First-principles data

| compound | space group | method | remark | energy of mixing ΔE$_{mix}$ (reference states: CdBe$_{2}$S$_{3}$ and CdBe$_{2}$Se$_{3}$, both in space group Cc) [meV atom⁻¹] |
|---|---|---|---|---|
| CdBe2SeS2 | Cc | MS2 | doubtful: it includes the strain energy of another functional's geometry | 17.18 |
| triclinic Be$_{4}$Cd$_{2}$SSe$_{5}$ | P1 | MS0 | doubtful: it includes the strain energy of another functional's geometry | 4.761 |